First-principles data

compound; space group; functional; calculated least direct gap [eV]; calculated band gap with spin-orbit coupling [eV]; density [g/cm³]; energy above competing phases [meV/atom]
ZnGeAsP; I2_12_12_1; HSE06; 1.63; 1.58; 4.73; 7